Relaxed structures from a DFT study of a Si vacancy near the interface of SiO2 on 4H-SiC(1-100)

They can include metastable forms and reference structures, such as a clean host or a free molecule. Learned potentials proposed many of the starting structures, and made any amorphous part.

A periodic cell (C80H4O69Si111, charge -4), relaxed in HSE06:
264
Lattice="12.3112 0 0 0 10.0772 0 -0.1149 0.7693 25.09" pbc="T T T"
C 4.638 7.447 0.146
C 7.775 7.068 0.244
C 1.544 7.205 0.24
H 3.053 10.062 0.24
Si 7.586 5.158 0.272
Si 1.651 5.288 0.295
Si 10.794 5.142 0.372
C 10.772 7.037 0.372
Si 6.137 7.774 1.03
Si 3.097 2.881 1.101
C 0.043 4.553 1.146
Si 3.158 7.762 1.098
Si 0.046 2.679 1.179
Si 6.153 2.76 1.194
C 6.248 4.527 1.229
C 9.215 4.556 1.153
Si 0.026 7.756 1.16
Si 9.238 7.751 1.205
C 9.238 9.649 1.218
C 12.268 9.639 1.222
C 6.229 9.688 1.196
Si 9.226 2.719 1.27
C 2.974 4.646 1.292
C 3.051 9.654 1.261
Si 4.629 0.227 2.018
C 4.597 2.113 2.032
Si 1.53 0.223 2.061
Si 7.708 0.206 2.111
Si 10.765 0.196 2.109
C 1.566 2.091 2.051
C 7.711 2.071 2.126
C 10.795 2.089 2.102
Si 0.037 5.196 2.922
Si 6.141 5.212 2.853
Si 9.21 5.207 2.925
Si 3.093 5.251 2.915
C 0.011 7.105 2.944
C 3.093 7.149 2.936
C 6.177 7.128 2.878
C 9.241 7.111 2.971
Si 1.555 2.732 3.8
Si 4.607 2.733 3.781
Si 7.696 2.73 3.841
Si 10.786 2.715 3.841
C 4.622 4.609 3.845
C 10.776 4.601 3.831
Si 1.561 7.748 3.803
Si 7.681 7.734 3.803
Si 10.786 7.732 3.823
Si 4.637 7.753 3.766
C 4.631 9.647 3.828
C 1.538 4.612 3.896
C 7.697 4.612 3.872
C 1.527 9.638 3.852
C 7.707 9.622 3.879
C 10.772 9.624 3.878
Si 0.005 0.195 4.721
Si 3.083 0.196 4.685
Si 6.156 0.198 4.699
Si 9.237 0.191 4.732
C 0.009 2.089 4.734
C 3.078 2.089 4.715
C 6.151 2.089 4.712
C 9.246 2.086 4.75
Si 1.528 5.233 5.62
Si 4.618 5.233 5.575
Si 7.699 5.232 5.599
Si 10.773 5.229 5.591
C 1.536 7.129 5.626
C 4.626 7.132 5.596
C 7.698 7.125 5.615
C 10.777 7.122 5.624
Si 6.153 2.715 6.449
Si -0.005 2.717 6.48
Si 3.071 2.716 6.457
Si 9.243 2.716 6.493
C -0.021 4.605 6.533
C 3.079 4.605 6.52
C 6.15 4.601 6.493
C 9.245 4.604 6.518
Si -0.001 7.749 6.494
Si 3.086 7.748 6.47
Si 9.235 7.749 6.482
Si 6.158 7.751 6.465
C -0.005 9.637 6.517
C 3.073 9.639 6.493
C 6.159 9.64 6.497
C 9.244 9.638 6.523
C 4.615 2.086 7.338
Si 4.614 10.268 7.343
C 1.525 2.087 7.372
C 7.693 2.088 7.368
C 10.781 2.095 7.418
Si 1.535 10.27 7.365
Si 7.697 10.272 7.361
Si 10.778 10.275 7.391
Si 6.146 5.231 8.232
Si -0.032 5.232 8.286
Si 3.075 5.23 8.277
Si 9.237 5.235 8.267
C -0.017 7.126 8.304
C 3.082 7.125 8.285
C 6.166 7.124 8.259
C 9.235 7.129 8.282
Si 1.51 2.705 9.119
Si 4.615 2.712 9.07
Si 7.686 2.716 9.114
C 7.68 4.603 9.114
Si 1.534 7.749 9.147
Si 4.641 7.738 9.135
Si 7.696 7.754 9.142
C 4.617 9.622 9.129
Si 10.775 2.721 9.183
C 1.509 4.594 9.166
C 4.629 4.601 9.183
C 10.747 4.613 9.241
Si 10.752 7.755 9.179
C 1.523 9.636 9.164
C 7.702 9.64 9.151
C 10.778 9.645 9.186
C 3.075 2.052 9.918
C 6.13 2.076 9.963
C 9.216 2.088 10.031
Si 3.081 10.233 10
Si 6.149 10.27 9.982
Si 9.236 10.282 10.034
C 0.008 2.104 10.117
Si -0.001 10.277 10.075
Si 7.666 5.239 10.845
Si 1.496 5.24 10.914
C 1.534 7.131 10.94
C 4.681 7.119 10.936
C 7.697 7.139 10.94
Si 4.662 5.224 10.974
Si 10.729 5.262 11.025
C 10.727 7.156 11.001
Si 3.052 2.705 11.602
Si 6.084 2.68 11.702
C 3.046 4.592 11.748
Si 9.224 2.693 11.79
C 9.131 4.573 11.804
Si 3.126 7.699 11.77
Si -0.014 7.766 11.804
Si 6.191 7.809 11.82
C 3.09 9.573 11.798
C 6.153 9.684 11.758
C 9.234 9.701 11.829
Si 0.002 2.756 11.915
C 6.221 4.552 11.861
C -0.033 4.653 11.938
Si 9.189 7.825 11.861
C -0.002 9.63 11.881
C 1.628 2.058 12.646
C 4.53 2.1 12.595
C 7.618 2.125 12.634
Si 4.607 10.286 12.642
C 10.752 2.088 12.715
Si 1.582 10.23 12.678
Si 7.664 10.336 12.656
Si 10.773 10.291 12.77
O 8.698 4.937 13.163
O 3.289 6.926 13.229
O -0.059 7.109 13.311
Si 2.989 5.339 13.442
Si 7.154 4.439 13.517
O 6.398 7.508 13.455
O 8.984 7.57 13.496
Si 0.087 5.514 13.614
H 10.689 2.469 13.742
O 2.127 2.529 13.932
O 7.325 2.829 13.878
Si 3.764 2.784 14.121
H 4.649 9.84 14.051
O 1.567 5.256 14.195
O 1.722 9.746 14.221
O 7.625 9.73 14.175
O 3.992 4.408 14.329
Si 7.671 8.103 14.318
O 10.805 9.8 14.336
O 11.384 5.119 14.808
O 6.607 5.09 14.856
O 4.173 2.098 15.498
O 2.781 7.769 15.727
Si 1.75 9.022 15.66
O 7.668 7.817 15.905
O 0.229 8.521 15.939
Si 11.178 9.405 15.864
O 10.987 3.092 16.394
Si 11.296 4.679 16.363
Si 6.052 5.172 16.369
O 5.047 6.441 16.414
O 9.958 8.68 16.602
O 11.534 0.636 16.705
Si 3.963 7.549 16.831
O 2.261 10.111 16.754
Si 4.126 2.843 16.938
O 5.389 3.828 16.972
O 2.842 3.796 17.12
O 10.057 5.41 17.076
O 4.602 9.045 17.078
O 0.388 4.92 17.155
O 7.362 5.284 17.249
Si 8.499 8.353 17.234
Si 11.592 2.027 17.456
Si 3.563 10.144 17.741
O 0.795 2.44 17.825
O 4.149 1.567 17.935
Si 1.445 3.926 17.921
O 7.754 9.638 17.915
Si 8.738 5.513 18.017
O 3.228 7.115 18.195
O 8.657 7.129 18.313
O 10.767 2.03 18.821
O 8.785 4.335 19.13
O 3.159 9.577 19.187
O 1.747 4.383 19.416
Si 7.923 10.188 19.488
Si 3.281 7.99 19.578
O 9.485 9.756 19.643
O 7.737 1.776 19.721
O 4.752 7.741 20.144
Si 8.387 3.239 20.319
Si 11.072 2.122 20.428
O 1.971 7.607 20.382
O 11.615 8.153 20.38
O 6.909 9.285 20.383
O 12.209 3.178 20.704
Si 10.582 9.353 20.775
Si 1.034 4.308 20.906
O 11.438 0.646 20.974
O 9.709 2.692 21.061
O 0.297 5.759 21.074
Si 0.553 7.353 21.113
Si 6.019 8.068 21.108
O 6.857 6.695 21.277
O 7.668 4.205 21.411
O 9.605 8.972 21.977
O 1.981 3.799 22.052
Si 7.696 5.655 22.222
O 9.164 6.43 22.302
O 5.452 8.518 22.498
O 0.643 7.97 22.57
O 4.182 5.062 22.808
Si 9.321 7.857 23.098
O 2.951 9.099 23.085
Si 2.87 4.465 23.335
Si 1.466 8.827 23.671
Si 4.481 9.063 23.683
O 0.759 10.318 23.698
O 5.023 10.646 23.697
O 7.359 5.447 23.775
O 7.696 0.916 23.897
O 10.518 0.872 23.925
O 1.661 5.5 23.869
O 7.967 8.207 23.934
H 10.689 5.513 24.042
O 10.614 8.091 24.044
Si 12.008 1.05 24.604
Si 6.209 1.177 24.595
O 2.917 3.311 24.579
Si 9.103 1.216 24.652
O -0.083 2.662 24.798
O 6.077 2.775 24.815
O 9.141 2.832 24.864

A periodic cell (C80H4O69Si111, charge -1, net moment 1 μB), relaxed in HSE06:
264
Lattice="12.3112 0 0 0 10.0772 0 -0.1149 0.7693 25.09" pbc="T T T"
Si 7.467 5.18 0.163
C 7.638 7.074 0.159
H 3.015 9.99 0.218
C 1.554 7.167 0.338
C 4.449 4.786 0.429
Si 10.711 5.133 0.368
Si 1.548 5.295 0.365
C 10.707 7.026 0.371
Si 5.824 7.845 0.724
C 5.868 4.563 1.049
C 9.064 4.542 1.121
C 6.099 9.714 1.092
Si 12.276 2.637 1.182
Si 3.001 2.716 1.196
Si 6.06 2.692 1.182
Si 9.149 2.697 1.236
C -0.005 4.528 1.183
C 3.14 4.606 1.215
Si 3.186 7.747 1.25
Si 9.121 7.737 1.175
Si 12.279 7.732 1.206
C 9.156 9.638 1.182
C 12.212 9.611 1.227
C 3.012 9.637 1.257
Si 4.571 0.2 2.033
Si 1.469 0.166 2.077
Si 7.603 0.166 2.062
Si 10.687 0.167 2.101
C 1.484 2.059 2.077
C 4.531 2.08 2.05
C 7.606 2.073 2.078
C 10.712 2.073 2.081
C 6.079 7.117 2.821
Si 6.036 5.248 2.865
Si 9.126 5.207 2.903
C 9.161 7.1 2.936
Si 3.046 5.233 2.981
Si 12.257 5.188 2.954
C 3.017 7.109 3.018
C 12.251 7.085 2.967
Si 1.48 2.691 3.837
Si 4.547 2.7 3.822
Si 7.618 2.7 3.827
Si 10.708 2.693 3.837
C 1.487 4.579 3.845
C 4.561 4.583 3.848
C 7.592 4.587 3.785
C 10.688 4.582 3.808
Si 4.593 7.731 3.798
Si 7.589 7.717 3.763
Si 10.701 7.718 3.827
C 4.57 9.626 3.818
C 7.626 9.611 3.83
Si 1.479 7.726 3.853
C 1.467 9.615 3.853
C 10.7 9.609 3.86
Si 3.023 0.168 4.703
Si 6.096 0.174 4.703
Si 9.16 0.169 4.719
Si 12.244 0.171 4.728
C 3.014 2.066 4.716
C 6.088 2.068 4.703
C 9.166 2.069 4.719
C 12.244 2.07 4.723
Si 1.479 5.218 5.618
Si 4.563 5.224 5.6
Si 7.62 5.223 5.566
Si 10.702 5.217 5.584
C 1.473 7.108 5.638
C 4.574 7.116 5.602
C 7.634 7.114 5.576
C 10.711 7.107 5.609
Si 3.013 2.697 6.475
Si 6.099 2.697 6.459
Si 9.177 2.698 6.484
Si 12.242 2.698 6.484
C 3.022 4.587 6.506
C 6.096 4.584 6.473
C 9.17 4.588 6.472
C 12.235 4.587 6.494
Si 3.031 7.732 6.488
Si 6.111 7.737 6.472
Si 9.17 7.734 6.475
Si 12.243 7.732 6.505
C 3.019 9.621 6.488
C 6.107 9.625 6.484
C 9.18 9.624 6.498
C 12.247 9.621 6.505
C 4.562 2.071 7.329
Si 4.565 10.252 7.348
C 1.465 2.072 7.36
C 7.637 2.073 7.355
C 10.717 2.081 7.397
Si 1.477 10.254 7.37
Si 7.644 10.257 7.365
Si 10.717 10.259 7.389
Si 6.102 5.221 8.229
Si 9.182 5.224 8.248
C 6.126 7.112 8.248
Si 3.027 5.218 8.282
Si 12.234 5.22 8.273
C 3.037 7.112 8.281
C 9.185 7.117 8.262
C 12.244 7.112 8.294
Si 1.46 2.692 9.121
Si 4.57 2.701 9.072
Si 7.641 2.704 9.113
C 1.461 4.583 9.149
C 7.635 4.591 9.093
Si 4.603 7.728 9.136
Si 7.654 7.744 9.145
C 4.576 9.612 9.118
C 7.66 9.63 9.143
Si 10.726 2.708 9.177
C 4.587 4.59 9.165
C 10.702 4.6 9.205
Si 1.487 7.737 9.15
Si 10.704 7.743 9.177
C 1.476 9.624 9.154
C 10.732 9.633 9.174
C 3.029 2.043 9.904
C 6.087 2.067 9.952
C 9.172 2.076 10.015
Si 3.039 10.224 9.995
Si 6.108 10.261 9.983
Si 9.196 10.271 10.04
C -0.04 2.093 10.105
Si -0.046 10.265 10.078
Si 7.632 5.234 10.831
Si 1.46 5.233 10.91
C 1.496 7.123 10.932
C 4.652 7.113 10.925
C 7.665 7.133 10.933
Si 4.632 5.22 10.967
Si 10.697 5.255 11.008
C 10.691 7.148 10.988
Si 3.017 2.7 11.596
Si 6.05 2.676 11.698
C 3.016 4.587 11.729
Si 9.191 2.685 11.778
C 6.192 4.549 11.844
C 9.103 4.563 11.77
Si 3.094 7.696 11.758
Si -0.051 7.757 11.806
Si 6.162 7.806 11.825
C 3.06 9.569 11.778
C 6.123 9.68 11.752
C 9.209 9.697 11.836
Si -0.033 2.751 11.913
C 12.245 4.646 11.926
Si 9.159 7.82 11.863
C -0.033 9.623 11.882
C 1.598 2.056 12.642
C 4.497 2.094 12.578
C 7.586 2.124 12.623
Si 4.575 10.282 12.634
C 10.716 2.091 12.704
Si 1.56 10.227 12.672
Si 7.634 10.336 12.656
Si 10.754 10.298 12.79
O 8.686 4.94 13.124
O 3.272 6.926 13.21
O 12.205 7.093 13.308
Si 2.978 5.339 13.425
Si 7.145 4.447 13.496
O 6.38 7.515 13.457
O 8.966 7.571 13.495
Si 0.07 5.501 13.614
H 10.647 2.484 13.726
O 2.105 2.532 13.924
O 7.299 2.838 13.861
H 4.614 9.833 14.04
Si 3.745 2.788 14.107
O 1.558 5.259 14.174
O 1.751 9.744 14.207
O 7.601 9.736 14.174
O 3.988 4.411 14.304
Si 7.657 8.11 14.32
O 10.856 9.869 14.375
O 6.639 5.133 14.831
O 11.425 5.069 14.842
O 4.184 2.111 15.479
Si 1.819 9.025 15.646
O 2.854 7.769 15.699
O 7.688 7.845 15.915
Si 11.242 9.436 15.893
O 0.297 8.559 15.955
Si 11.405 4.683 16.413
Si 6.157 5.169 16.366
O 11.08 3.102 16.523
O 5.121 6.413 16.47
O 10.031 8.64 16.569
O 2.353 10.111 16.734
O 11.544 0.624 16.84
Si 4.029 7.538 16.805
Si 4.247 2.854 16.915
O 5.545 3.786 16.934
O 10.202 5.473 17.123
O 4.685 9.028 17.064
O 3.026 3.881 17.162
O 0.516 4.925 17.191
O 7.499 5.264 17.209
Si 8.575 8.366 17.206
Si 11.775 2.035 17.521
O 1.021 2.422 17.722
Si 3.664 10.157 17.699
O 4.261 1.573 17.908
Si 1.601 3.928 17.901
O 7.93 9.698 17.91
Si 8.848 5.548 18.002
O 3.245 7.138 18.168
O 8.703 7.158 18.313
O 11.172 2.164 19.003
O 8.929 4.392 19.146
O 3.272 9.61 19.171
O 1.876 4.309 19.445
Si 3.43 8.026 19.515
Si 8.159 10.227 19.461
O 9.726 9.801 19.627
O 8.017 1.803 19.764
O 4.957 7.748 19.952
Si 8.626 3.281 20.321
O 7.137 9.313 20.36
O 2.233 7.638 20.496
O 11.843 8.222 20.461
Si 11.368 2.216 20.612
Si 10.76 9.402 20.808
Si 6.184 8.106 20.948
Si 1.325 4.371 20.971
O 11.571 0.697 21.143
O 9.982 2.879 21.112
O 0.287 3.132 21.124
O 0.544 5.79 21.129
O 6.951 6.699 21.226
Si 0.776 7.399 21.153
O 7.798 4.192 21.412
O 9.713 8.95 21.941
O 2.575 4.197 22.04
Si 7.786 5.654 22.161
O 5.468 8.554 22.287
O 9.233 6.409 22.355
O 0.867 7.948 22.645
Si 9.368 7.875 23.072
O 3.167 8.973 23.46
O 5.05 10.793 23.5
Si 2.814 4.486 23.633
Si 4.798 9.156 23.619
O 7.251 5.463 23.683
Si 1.589 8.812 23.791
O 0.857 10.294 23.775
O 10.524 0.847 23.925
O 7.678 0.954 23.861
O 7.983 8.219 23.882
O 1.533 5.43 23.954
O 10.647 8.083 24.049
O 4.18 5.329 24.142
H 10.662 5.464 24.055
Si 6.188 1.246 24.51
Si 12.014 1.009 24.606
Si 9.093 1.207 24.621
O 2.822 3.195 24.64
O -0.088 2.631 24.801
O 6.001 2.843 24.754
O 9.114 2.826 24.83
